Compound  Case  Functional  Remark  Quadrupole coupling C_Q of ¹⁷O [MHz]
amorphous InGaZnO4  O atom (bonded to 1 Ga and 3 Zn; 3.56 Å from the defect) at an O vacancy (charge +2; the missing O was bonded to 1 In, 1 Ga and 1 Zn; nearest metals In at 2.2 Å, Ga at 2.4 Å, Zn at 2.7 Å, Zn at 2.8 Å and In at 3.2 Å)  LAK on r2SCAN geometries  such values missed their lab check; a learned potential made the glass  3.00